Calculated properties

[rev-vdW-DF2] reaction Zr(cyclo[C(CH2)CHCHCHCH])* → Zr* + cyclo[C(CH2)CHCHCHCH]* on Si-terminated ZrSi2(021) (axes c < a < b) (remark: a much lower path may exist): Zr-C bond length in the transition state (breaking bond) = 2.87 Å, modulus of the imaginary harmonic frequency of the transition structure on a rigid slab = 80 cm⁻¹, net Bader charge of the adsorbate at the transition state = 0.01 e, ΔZPE‡ (forward) = -0.08 eV
[rev-vdW-DF2] Si2H6 adsorbed on the Ru/Si-terminated (110) facet of RuSi with CsCl-type structure at an Si precoverage of 14.4 per nm², 0.97 nm² cell: adsorbate Si–H bond length = 1.50 Å, Si–Si bond length in the adsorbate = 2.35 Å
[HSE06] m-zirconium dioxide, fluorine–titanium complex (F_{i}–Ti_{Zr}), charge -2, spin 1/2, about C1 symmetry, nucleus: Zr with 7 O at 2.03 to 2.33 Å, 3.74 Å from the atom with the most spin (remark: hardly checked against measurements for such a metal; the isotropic part is numerically unsure by about 3 MHz; the isotropic part lacks core polarization): smallest-magnitude principal value of the ⁹¹Zr hyperfine tensor = -3.85 MHz, intermediate-magnitude principal value of the ⁹¹Zr hyperfine tensor = -4.14 MHz, largest-magnitude principal value of the ⁹¹Zr hyperfine tensor = -5.87 MHz
[r²SCAN] zincblende zinc telluride, nitrogen–aluminum complex (NTe–AlZn), charge 0, C3v symmetry, local vibrational mode: the 3rd highest of 4 found about its light atoms (remark: further local modes may be missing): kinetic energy distribution (KED) fraction for the Al atom in the defect = 0.59, kinetic energy distribution (KED) fraction for the N atom in the defect = 0.17, largest single-atom fractional contribution to the mode kinetic energy among the 3 Zn neighbors 2.05 Å away from the N of the defect = 0.07, 2nd largest fractional contribution to the mode kinetic energy among the 3 Zn neighbours 2.05 Å away from the N of the defect = 0.07, mode KE fraction on one Zn at 2.05 Å from defect N (3rd highest of 3 values) = 0.07, displacement angle θ relative to ⟨111⟩ (defect Al) = 0 deg
[r2SCAN+rVV10//rev-vdW-DF2] MeC(NMe)2 adsorbed on the Al/Ru-terminated RuAl(110) surface, 1.01 nm² cell, Me-amd: N,N'-dimethylacetamidinate (remark: not checked against measurements; the surface itself rearranges; at best metastable in rev-vdW-DF2; a forced packing, past saturation; the slab's lower magnetic state isn't used): ΔEf per adsorbate at θ = 4.9 nm⁻² (ref. CH4(g), NH3(g), H2(g)) = 5.14 eV
[r²SCAN] CaO (quicklime) in Fm-3m, in shear on (001) along [110], other stresses relaxed: shear stress based on instantaneous area at a shear strain γ of 1.4% = 1.11 GPa, shear stress based on instantaneous area at a shear strain γ of 3.5% = 2.77 GPa, shear stress based on instantaneous area at a shear strain γ of 7% = 5.42 GPa, shear stress based on instantaneous area at a shear strain γ of 10.5% = 7.85 GPa, shear stress based on instantaneous area at a shear strain γ of 14% = 9.95 GPa, shear stress based on instantaneous area at a shear strain γ of 17.5% = 11.6 GPa
[r²SCAN] HfZrO4 in Pc, C on O's site next to La on Hf's site, polar orthorhombic phase, Hf and Zr in alternate (001) planes, charge +1, at a 4-fold site of O, C1 symmetry, local vibrational mode: the only one: kinetic energy distribution (KED) fraction for the C atom in the defect = 0.66, squared amplitude of the normalised mass-weighted eigenvector on one O atom at a distance of 1.50 Å from the defect C = 0.17, squared amplitude of the normalised mass-weighted eigenvector on one O atom at a distance of 1.49 Å from the defect C = 0.14
[PBEsol on HSE06 geometries] N-incorporated SiO2 on Si(001), Si dangling bond (backed by three O) with added Cl (charge 0; 5.7 Å into the amorphous SiO2 from the interface; nearest its centre are Cl at 1.0 Å, Si at 1.0 Å and O at 2.1 Å) in a stack (remark: atoms' shifts narrowly missed their lab check; one small model of the interface): change in initial-state O 1s binding energy caused by the defect at one atom 3.3 Å from its centre = 0.04 eV, initial-state contribution to the defect-induced O 1s binding-energy shift ΔEB, averaged over 2 atoms 3.5 Å from the defect center (algebraically lower of 2 distinct shifts at that distance) = -0.04 eV, defect-induced O 1s core-level binding energy shift (initial-state approximation, single atom at 3.5 Å from the defect centre, higher-valued of 2 groups there) = 0.04 eV, change in initial-state O 1s binding energy caused by the defect at one atom 3.6 Å from its centre = -0.17 eV, change in initial-state O 1s binding energy caused by the defect at one atom 3.7 Å from its centre = 0.00 eV, change in initial-state Si 2p binding energy caused by the defect at one atom 3.7 Å from its centre = 0.08 eV
[HSE06] orthorhombic tantalum(V) nitride, bismuth-on-tantalum substitution (BiTa), on the 4c site with 6 N neighbours at a mean 2.08 Å: highest stable charge state = 4 e, lowest stable net charge = -2 e
[ωB97M-V/SMD//B3LYP-D4] aqueous-phase reaction between SiF2(OH)(CH3) and H2O2 forming SiF2(OH)(OCH3) and H2O, undissociated molecules at 1 mol/L in pure water, no explicit solvent (remark: checked against only a few measurements): G(products) − G(reactants) at 25 °C = -315.1 kJ/mol, ΔE_rxn (electronic) = -331.2 kJ/mol
[LAK on r2SCAN geometries] amorphous In-Ga-Zn oxide (In:Ga:Zn = 3:2:1), O atom (bonded to 4 In; 3.85 Å from the defect) at interstitial H (charge +1; as a hydroxyl; nearest metals Ga at 2.4 Å, In at 2.6 Å, Ga at 2.7 Å, Ga at 3.1 Å and Ga at 3.2 Å) (remark: such values missed their lab check; a learned potential made the glass; includes a lasting rearrangement of the glass): C_Q(¹⁷O) = 2.03 MHz
[r2SCAN on HSE06 geometries] alpha-gallium(III) nitride, tin–cadmium complex (SnGa–CdGa), charge +1, spin 1/2, about Cs symmetry, nucleus: Sn with 4 N at 2.02 to 2.05 Å, part of the defect, 5.2 Å from the atom with the most spin (remark: the isotropic part lacks core polarization): isotropic component of the tin-119 hyperfine tensor = 38.0 MHz, anisotropic ¹¹⁹Sn hyperfine coupling constant b (A∥ = a + 2b) = -3.47 MHz
[r2SCAN-D4//ωB97X-D3(BJ)] the product complex of the gas-phase ligand exchange TaF5 + SiCl(CH3)3 → TaClF4 + SiF(CH3)3, singlet (remark: not checked against measurements): ΔH(298 K) relative to separated reactants = -73.6 kJ/mol
[r2SCAN+rVV10] an O vacancy near the interface of amorphous HfO2 on monolayer MoS2, 3.0 Å into the amorphous HfO2 from interface 2, at a site bonded to 4 Hf, Fermi level at the VBM of monolayer MoS2, against O2 molecules (remark: one site in one model; a nearby site is lower; a lower state of another sort isn't counted; a lower structure may be missing; not checked against measurements): defect formation energy E_f for q = +2 = 2.01 eV
[RPBE] titanium grain-boundary diffusion along the CSL Σ5 (210)[001] symmetric tilt boundary in face-centred cubic copper (remark: the same calculation in r2SCAN missed its lab check): substitutional titanium energy relative to the most stable titanium state there = 0.00 eV, relative stability of the Ti_Cu–V_Cu pair (energy above the most stable Ti state there) = 0.05 eV, energy penalty for Ti as an interstitial or interstitialcy relative to its most stable state there = 0.11 eV
[HSE06-D3(BJ)//r2SCAN+rVV10] Si(110), with one H on each top Si atom, etch step (*Si)(*SiH)SiBr2 + HBr(g) → (*SiH)SiBr3 + *SiH (HBr breaking the Si-Si back bond; once the site has reacted with 1 HBr), 1.25 nm² cell (remark: r2SCAN+rVV10 missed its lab check on barriers; a lower path may exist): intrinsic activation barrier (referenced to the adsorbed reactants) = 1.93 eV, ΔE‡ measured from the separated reactants = 1.62 eV, back-reaction barrier = 3.60 eV